formula	symmetry	case	functional	remark	result
gallium mononitride	-	germanium–hydrogen complex (Ge_Ga–Hᵢ), in its lowest form at each charge	HSE06	not checked against measurements	lowest principal value of the force dipole tensor at defect charge q = 0 (positive when it dilates the crystal) -0.3 eV; intermediate eigenvalue of the elastic dipole tensor in charge state 0 (positive for lattice expansion) 2.3 eV; largest eigenvalue of the defect force-dipole tensor at charge 0 (positive when the defect expands the lattice) 4.7 eV
4H-carborundum	-	silicon vacancy (VSi), in its lowest form at each charge	r²SCAN	not checked against measurements	algebraically smallest eigenvalue of P_ij, the elastic dipole tensor, in the -2 charge state with E_F at the valence-band edge (positive if the crystal expands) 0.3 eV; P_2 (principal elastic dipole components ordered P_1 ≤ P_2 ≤ P_3, positive = expansive), q = -2, E_F = E_VBM 0.3 eV; maximum principal elastic dipole, charge -2, E_F − E_VBM = 0 (positive for expansion) 14.1 eV
HfZrO4	Pc	C on O's site next to N on O's site, an ordered alloy, in its lowest form at each charge	r²SCAN	not checked against measurements	algebraically smallest eigenvalue of P_ij, the elastic dipole tensor, in the +1 charge state with E_F at the valence-band edge (positive if the crystal expands) -7.1 eV; P_2 (principal elastic dipole components ordered P_1 ≤ P_2 ≤ P_3, positive = expansive), q = +1, E_F = E_VBM 10.4 eV; maximum principal elastic dipole, charge +1, E_F − E_VBM = 0 (positive for expansion) 19.2 eV
α-aluminum(III) oxide	-	carbon–vacancy complex (CO–VO), in the lowest form on its migration path	r²SCAN	a rival form or path lies close; not checked against measurements	algebraically smallest eigenvalue of P_ij, the elastic dipole tensor, in the -2 charge state with E_F at the valence-band edge (positive if the crystal expands) 4.3 eV; P_2 (principal elastic dipole components ordered P_1 ≤ P_2 ≤ P_3, positive = expansive), q = -2, E_F = E_VBM 21.2 eV; maximum principal elastic dipole, charge -2, E_F − E_VBM = 0 (positive for expansion) 23.6 eV
indium gallium zinc oxide	P2/m, No. 10	substitutional osmium impurity at the gallium site (OsGa), with its cations ordered, in its lowest form at each charge	r²SCAN	the supercell may bias an open shell's anisotropy; not checked against measurements	algebraically smallest eigenvalue of P_ij, the elastic dipole tensor, in the +2 charge state with E_F at the valence-band edge (positive if the crystal expands) 7.3 eV; P_2 (principal elastic dipole components ordered P_1 ≤ P_2 ≤ P_3, positive = expansive), q = +2, E_F = E_VBM 8.9 eV; maximum principal elastic dipole, charge +2, E_F − E_VBM = 0 (positive for expansion) 15.8 eV
carbon	Fd-3m, No. 227	arsenic–vacancy pair (AsC–VC), in its lowest form at each charge	r²SCAN	-	algebraically smallest eigenvalue of P_ij, the elastic dipole tensor, in the -1 charge state with E_F at the valence-band edge (positive if the crystal expands) -19.8 eV; P_2 (principal elastic dipole components ordered P_1 ≤ P_2 ≤ P_3, positive = expansive), q = -1, E_F = E_VBM 31.5 eV; maximum principal elastic dipole, charge -1, E_F − E_VBM = 0 (positive for expansion) 31.5 eV
C-type yttrium sesquioxide	-	nitrogen–hydrogen complex (N_O–Hᵢ), in its lowest form at each charge	r²SCAN	not checked against measurements	lowest principal value of the force dipole tensor at defect charge q = 0 (positive when it dilates the crystal) 0.6 eV; intermediate eigenvalue of the elastic dipole tensor in charge state 0 (positive for lattice expansion) 3.1 eV; largest eigenvalue of the defect force-dipole tensor at charge 0 (positive when the defect expands the lattice) 6.4 eV
diamond cubic Si	Fd-3m	Al on Si's site next to In on Si's site, in its lowest form at each charge	DD-r²SCAN	-	algebraically smallest eigenvalue of P_ij, the elastic dipole tensor, in the -1 charge state with E_F at the valence-band edge (positive if the crystal expands) 4.8 eV; P_2 (principal elastic dipole components ordered P_1 ≤ P_2 ≤ P_3, positive = expansive), q = -1, E_F = E_VBM 12.9 eV; maximum principal elastic dipole, charge -1, E_F − E_VBM = 0 (positive for expansion) 12.9 eV
beta-Si3N4	P63/m	C on Si's site next to P on Si's site, in its lowest form at each charge	DD-r²SCAN	not checked against measurements	algebraically smallest eigenvalue of P_ij, the elastic dipole tensor, in the +1 charge state with E_F at the valence-band edge (positive if the crystal expands) -26.2 eV; P_2 (principal elastic dipole components ordered P_1 ≤ P_2 ≤ P_3, positive = expansive), q = +1, E_F = E_VBM -14.9 eV; maximum principal elastic dipole, charge +1, E_F − E_VBM = 0 (positive for expansion) 0.2 eV
cubic Sc2O3	Ia-3	interstitial C, in the lowest form on its migration path	GGA-PBEsol	a rival form or path lies close; not checked against measurements	algebraically smallest eigenvalue of P_ij, the elastic dipole tensor, in the +4 charge state with E_F at the valence-band edge (positive if the crystal expands) 15.3 eV; P_2 (principal elastic dipole components ordered P_1 ≤ P_2 ≤ P_3, positive = expansive), q = +4, E_F = E_VBM 20.0 eV; maximum principal elastic dipole, charge +4, E_F − E_VBM = 0 (positive for expansion) 22.2 eV
monoclinic hafnium(IV) oxide	-	interstitial manganese atom (Mnᵢ), in the lowest form on its migration path	GGA-PBEsol	the supercell may bias an open shell's anisotropy; not checked against measurements	algebraically smallest eigenvalue of P_ij, the elastic dipole tensor, in the +2 charge state with E_F at the valence-band edge (positive if the crystal expands) 3.1 eV; P_2 (principal elastic dipole components ordered P_1 ≤ P_2 ≤ P_3, positive = expansive), q = +2, E_F = E_VBM 7.9 eV; maximum principal elastic dipole, charge +2, E_F − E_VBM = 0 (positive for expansion) 13.5 eV
aluminium nitride	-	nitrogen–nitrogen complex (Nᵢ–Nᵢ), in its lowest form at each charge	r²SCAN	not checked against measurements	algebraically smallest eigenvalue of P_ij, the elastic dipole tensor, in the +2 charge state with E_F at the valence-band edge (positive if the crystal expands) 16.0 eV; P_2 (principal elastic dipole components ordered P_1 ≤ P_2 ≤ P_3, positive = expansive), q = +2, E_F = E_VBM 24.5 eV; maximum principal elastic dipole, charge +2, E_F − E_VBM = 0 (positive for expansion) 34.2 eV
B31 nickel monosilicide	-	zirconium–vacancy complex (ZrNi–VNi), in the lowest form on its migration path	RPBE	a rival form or path lies close; not checked against measurements	algebraically smallest eigenvalue of P_ij, the elastic dipole tensor (positive if the crystal expands) 0.6 eV; middle principal value of the elastic dipole tensor P_ij (positive = expands the crystal) 5.7 eV; largest principal value of the elastic dipole tensor (positive for lattice expansion) 13.8 eV
C54-titanium disilicide	-	substitutional platinum impurity at the titanium site (PtTi)	RPBE	not checked against measurements	algebraically smallest eigenvalue of P_ij, the elastic dipole tensor (positive if the crystal expands) -3.0 eV; middle principal value of the elastic dipole tensor P_ij (positive = expands the crystal) -2.2 eV; largest principal value of the elastic dipole tensor (positive for lattice expansion) 1.8 eV
fluorite-type cobalt disilicide	-	substitutional boron impurity at the silicon site (BSi)	RPBE	not checked against measurements	algebraically smallest eigenvalue of P_ij, the elastic dipole tensor (positive if the crystal expands) -9.3 eV; middle principal value of the elastic dipole tensor P_ij (positive = expands the crystal) -4.5 eV; largest principal value of the elastic dipole tensor (positive for lattice expansion) -4.5 eV
bixbyite diindium trioxide	Ia-3, No. 206	substitutional tantalum impurity at the indium site (TaIn), in its lowest form at each charge	DD-r²SCAN	not checked against measurements	algebraically smallest eigenvalue of P_ij, the elastic dipole tensor, in the +2 charge state with E_F at the valence-band edge (positive if the crystal expands) -2.3 eV; P_2 (principal elastic dipole components ordered P_1 ≤ P_2 ≤ P_3, positive = expansive), q = +2, E_F = E_VBM -2.1 eV; maximum principal elastic dipole, charge +2, E_F − E_VBM = 0 (positive for expansion) -1.6 eV